tetragonal In₄Ti₅ (I4/mmm, #139)
functional: MACE-MPA-0 (machine-learned potential)
atomic volume: 19.4 Å³ per atom

HfZrTi2Sn2S12 (P1)
functional: PET-OMat-S+D3(BJ) (machine-learned potential)
bulk modulus: 40 GPa

(101) tetragonal NiPt₂Fe₃ surface (P4/mmm, #123), 10.3 Å thick
functional: EAM (force field)
surface energy per unit area: 2.54 J m⁻²

rhombohedral ZnYAsO (R3̄m, #166)
functional: DFT-PBEsol
hole effective mass (harmonic mean over directions): 0.287 m0
G_Hill: 53.20 GPa
aggregate Young's modulus Y (VRH): 135.4 GPa
single-crystal elastic constant C11: 177.9 GPa
single-crystal elastic constant C12: 69.12 GPa

FeCl3 (P1), Mn substituting for Fe (site 1 of 2), 1 in 8
functional: DD-r²SCANH
calculated largest energy gap near the Fermi level: 2.803 eV
calculated E_LUMO − E_HOMO: 2.803 eV
net spin magnetization integrated over the cell: 1 μB
highest spin moment of any atom: 4.049 μB

tetragonal In₂AsSb (I4̄2d, #122), P-for-As substitution, substitution level 1/8
functional: r²SCAN+D3(BJ)
remark: doubtful: it includes the strain energy of another functional's geometry
energy of substitution: 0.09 eV

ZrW2MoN2 (P4mm), (110) surface, 6.4 Å film
functional: DFT-PBEsol
surface energy per unit area: 2.05 J m⁻²

(101̄1) rhombohedral Al₃Co₂ surface (R3̄m, #166), 7.1 Å thick
functional: HSE12
net spin moment: 0.66 μB per atom

orthorhombic AlGa₃As₂Sb₂ (Cmm2, #35), neutral Al on the As site, supercell size: 32 atoms
functional: DFT-PBEsol
remark: doubtful
net spin magnetization integrated over the cell: 0.296 μB
highest spin moment of any atom: 0.037 μB

CaCu2GeSe4 (I-42m), (100) surface, 9.1 Å film
functional: r²SCAN+rVV10+SOC
remark: doubtful: it includes the strain energy of another functional's geometry
surface energy per unit area: 0.79 J m⁻²

monoclinic barium tungstate (C2/c, #15), Si-for-O substitution, substitution level 1/16
functional: DFT-r2SCAN
energy of substitution: 7.59 eV

Li3Tl2Br5 (C2/m)
functional: DFT-PBEsol
bulk modulus: 20 GPa